Calculated properties

Q: What does DD-PBE0 on HSE06 geometries give for Sr on Hf's site in HfZrO4 [Pc] (polar orthorhombic phase, Hf and Zr in alternate (001) planes, charge -1, spin 1/2, about C1 symmetry, nucleus: Sr with 8 O at 2.32 to 3.06 Å, part of the defect, 2.34 Å from the atom with the most spin) (remark: this charge is never the stable one)?
A: The ⁸⁷Sr quadrupolar coupling constant CQ is -56.8 MHz and the Voronoi atomic spin population ρ is 0.021 electrons.